DFT results

formula & case & method & remark & result \\
\hline
substitutional B on the Al, Ga or In site at the In0.5Al0.5P/In0.5Ga0.5P(001) heterointerface & 1.55×10¹⁴ per cm² & DFT-HSE06 & - & relative energy (Ga site in bulk-like In0.5Ga0.5P vs. main interface site) 0.00 eV; total energy with the impurity replacing Ga in the fourth atomic layer of In0.5Ga0.5P minus that with it at the main interface site 0.00 eV; relative energy (Ga site in the 2nd atomic layer of In0.5Ga0.5P vs. main interface site) 0.02 eV; relative energy (Al site in bulk-like In0.5Al0.5P vs. main interface site) 0.08 eV \\
Sb_Si at the TiSi(001)/Si(111) interface & 1.95×10¹⁴ per cm² & DFT-r2SCAN & the Fermi level reaches a band edge; an idealized interface; this method failed its lab check & barrier height for electrons (ΦB,n) 0.01 eV; SBH for holes 0.76 eV \\
orthorhombic SrSn (010)/rhombohedral InSe (0001) stack & - & r²SCAN+rVV10 with HSE06 band edges & this method failed a lab check: a barrier's change between two metals on one substrate & Schottky barrier Φn -0.53 eV; Schottky barrier Φp 1.65 eV \\
ZnO (000-1) with a Sn4As3 overlayer & - & DFT-r2SCAN & - & interface energy E_int 1.03 J/m^2 \\
crystalline Pt3Nb on a HfO2 substrate, interfacial oxygen 7 nm⁻² & - & DFT-r2SCAN & a learned potential made the glass; this method failed its lab check & effective workfunction Φ_eff 5.571 eV \\
crystalline Ta3ZrC4 on amorphous ZrO2 with 2 O/nm² between them & - & DFT-r2SCAN & a learned potential made the glass & Φm of the separated electrode 5.366 eV; unrelaxed interfacial separation energy per unit area 4.169 J/m^2 \\
crystalline MoZrN2 on a ZrO2 substrate, interfacial oxygen 2 nm⁻² & - & r²SCAN with HSE06 band edges & a learned potential made the glass; doubtful & Schottky barrier Φp 3.741 eV \\
monoclinic CuAl (001) on a rock-salt NiO (100) substrate & - & r²SCAN+rVV10 & - & minimum atom–atom distance between film and substrate 1.87 angstrom; interface dipole 0.82 eV \\
Sr (111) on top of C-terminated WC (0001) & - & r²SCAN+rVV10 & - & work of separation (WoS) 3.34 J/m^2; work of adhesion Wad (at most 2γ_metal) 0.86 J/m^2; contact angle 0 deg; equilibrium interface separation deq 1.78 angstrom \\
rhombohedral Ni3Se2 (01-12) on an orthorhombic Si2CN4 (100) substrate & - & r²SCAN+rVV10 & - & minimum atom–atom distance between film and substrate 1.86 angstrom; interface dipole -0.82 eV \\
tetragonal AgAlSe2 (110)/chalcopyrite MgGeP2 (110) & - & r²SCAN+rVV10 with dielectric-dependent hybrid r²SCAN band edges & not checked against measurements & valence band offset ΔEv (positive if lower in MgGeP2) -0.43 eV; conduction band offset ΔEc (positive if lower in MgGeP2) 0.09 eV \\
Fm-3m Ba2MgWO6(100) on Pnnm RuAs2(010) & - & r²SCAN+rVV10 with HSE06 band edges & - & valence band offset ΔEv (positive if lower in RuAs2) -1.08 eV; conduction band offset ΔEc (positive if lower in RuAs2) 2.21 eV \\
cubic LuNiSb (110) on a rhombohedral RbHoSe2 (10-14) substrate & - & r²SCAN+rVV10 & - & work of interfacial separation 0.76 J/m^2; minimum atom–atom distance between film and substrate 2.84 angstrom; interface dipole 0.66 eV \\
tetragonal Y2BiO2 (001) on a hexagonal CuS (0001) substrate & - & r²SCAN+rVV10 & - & work of interfacial separation 3.69 J/m^2; minimum atom–atom distance between film and substrate 2.61 angstrom; work function of Y2BiO2 minus that of CuS 0.28 eV \\
C15 MgCu2 (110) on a tetragonal AlGaAs2 (100) [zincblende (110)] substrate & - & r²SCAN+rVV10 & this method failed a lab check: work of separation & work of interfacial separation 1.71 J/m^2 \\
InGaP2 (001) with a Be4B overlayer & - & r²SCAN with HSE06 band edges & this method failed its lab check & Schottky barrier Φn 0.90 eV; Schottky barrier Φp 0.83 eV \\
C49 ZrSi2 (021) on an α-Mg3Sb2 (10-11) substrate & - & r²SCAN+rVV10 & - & minimum atom–atom distance between film and substrate 2.53 angstrom; interface dipole 1.33 eV \\
Ta0.9Si0.1O1.78N0.45 gate dielectric on GaN & - & r²SCAN with hybrid band edges & a learned potential made the glass; this method failed a lab check: barrier for electrons & electron barrier height 0.983 eV \\
orthorhombic Ag3Sn (001) on a hexagonal BaAg5 (10-10) substrate & - & r²SCAN+rVV10 & - & work of interfacial separation 1.75 J/m^2; minimum atom–atom distance between film and substrate 2.80 angstrom; work function of Ag3Sn minus that of BaAg5 0.34 eV \\
P41212 SiO2(101) on P-6m2 WC(11-20) & - & r²SCAN+rVV10 & this method missed its lab check & static dielectric constant ε⊥ of the film perpendicular to its plane 4.05 \\
P63mc ZnS(10-10) on I4/mmm Bi2O2Se(101) & - & r²SCAN+rVV10 with HSE06 band edges & - & valence band offset ΔEv (positive if lower in Bi2O2Se) -1.00 eV \\
cubic CoGa (110) on a rhombohedral KPrS2 (10-14) substrate & - & r²SCAN+rVV10 & - & minimum atom–atom distance between film and substrate 2.33 angstrom; interface dipole 2.04 eV \\
Hf0.9B0.1O1.42N0.35 gate dielectric on Si & - & dielectric-dependent PBE0 & a learned potential made the glass; this method failed its lab check & theoretical energy gap of the insulator 4.796 eV \\
YGe on 4H-SiC(000-1) & - & r²SCAN with HSE06 band edges & this method failed its lab check & Schottky barrier Φn 2.37 eV; Schottky barrier Φp 0.76 eV \\